First-principles data

In3NPAs (space group #8), uniaxial strain ∥ [001]: -0.8% / DFT (PBE) / strain energy 0.249 meV/atom / σ (uniaxial, tension positive) -0.403 GPa
NiCu5 (space group #12), (001)-plane biaxial strain: -2% / PET-OMAD-S (machine-learned potential) / strain energy 9.403 meV/atom / average of the two in-plane principal stresses (tension taken as positive) -7.199 GPa
ordered Sn0.5Ge0.5 (space group #186), uniaxial strain ∥ [11-20]: -1.6% / PET-OMat-S (machine-learned potential) / strain energy 1.806 meV/atom / σ (uniaxial, tension positive) -1.184 GPa
Ag3Cu2In (space group #187), (0001)-plane biaxial strain: -1.5% / PET-OMat-S (machine-learned potential) / strain energy 3.308 meV/atom / average of the two in-plane principal stresses (tension taken as positive) -1.993 GPa
ordered Ge0.5Si0.5O2 (space group #14), uniaxial strain ∥ [100]: -0.5% / DFT (PBE) / strain energy 0.216 meV/atom / σ (uniaxial, tension positive) -1.579 GPa
ordered Sn0.2Ge0.2Si0.6 (space group #160), (0001)-plane biaxial strain: -1% / GFN1-xTB (tight binding) / strain energy 2.064 meV/atom / average of the two in-plane principal stresses (tension taken as positive) -1.163 GPa
LaPd2 (space group P6/mmm), -1% biaxial strain in the (0001) plane / DFT (PBEsol) (remark: doubtful) / strain energy 2.558 meV/atom
InBr (space group #63), uniaxial strain ∥ [100]: +2% / DFT-LDA / strain energy 0.494 meV/atom / σ (uniaxial, tension positive) 0.338 GPa
IrPt2NiSi4 (space group Pm), -4.5% biaxial strain in the (001) plane / PET-OMat-S (machine-learned potential) / strain energy 61.67 meV/atom / average of the two in-plane principal stresses (tension taken as positive) -15.77 GPa
SrCaTiSnO6 (space group #82), -1.5% (100) biaxial strain, out-of-plane dimension fixed / PET-OMat-S (machine-learned potential) / strain energy 7.086 meV/atom / average of the two in-plane principal stresses (tension taken as positive) -6.220 GPa
Li2TaNbO6 (space group R3), +3% biaxial strain in the (0001) plane / PET-OMAD-S (machine-learned potential) / strain energy 18.77 meV/atom / average of the two in-plane principal stresses (tension taken as positive) 8.665 GPa
SrSi6N8 (space group #44), -4.5% axial strain along [001] at fixed cross-section / DFT (PBEsol) / strain energy 27.10 meV/atom / σ (uniaxial, tension positive) -16.35 GPa